First-principles data

| Formula | Symmetry | System | Theory | Remark | Result |
|---|---|---|---|---|---|
| Cu3Ga3SiSe8 | P-4 | - | PBEsol | - | calculated band gap 0.8 eV |
| SrLaInSn | F-43m | - | PET-OMat-S (machine-learned potential) | - | lowest q = 0 optical phonon frequency ν_opt (minus sign if imaginary) 85.22 cm^-1 |
| Ga7N3Sb4 | R3 | - | PBEsol | - | average volume per atom 19 Å³/atom |
| Nb2MoCo | P4/mmm | - | SevenNet-l3i5 (machine-learned potential) | - | elastic stiffness coefficient c44 24.26 GPa; ν_VRH 0.444; speed of sound (longitudinal, polycrystalline) 5.185 km/s; polycrystalline transverse sound velocity 1.650 km/s; elastic-constant Debye temperature TD 221.7 K |
| antiperovskite Mn4N | Pm-3m | at 6 GPa | HSE03 | - | lowest q = 0 optical phonon frequency ν_opt (minus sign if imaginary) 209.5 cm^-1 |
| ScSnSbTe4 | R3m | - | rVV10 | - | average volume per atom 33 Å³/atom |
| Mg2PN3 | Cmc21 | +2% biaxial strain in the (100) plane | r2SCAN | without LO-TO splitting | highest-frequency Γ mode without LO–TO splitting 989 cm^-1 |
| La4SnSe3 | I4/mmm | - | r2SCAN | - | a 6.246 Å; c 12.49 Å; density 6.209 g cm⁻³; mean nearest-neighbour distance 3.106 Å; average distance from Se to its 6 nearest neighbors 3.118 Å |
| IrAsTe | Pmn21 | +2% biaxial strain in the (100) plane, other dimensions held | PBEsol | - | lowest q = 0 optical phonon frequency ν_opt (minus sign if imaginary) 93.50 cm^-1 |
| RbLuRuH6 | F-43m | - | HSE06 | - | calculated direct gap Eg,dir 3.612 eV |
| Mg3MnSe2Te2 | R3m | - | PET-OMat-S+D3(BJ) (machine-learned potential) | not the ground state; without LO-TO splitting | highest-frequency Γ mode without LO–TO splitting 315 cm^-1 |
| Ba2ZnNAs | P21/m | - | PBEsol | - | average volume per atom 25 Å³/atom |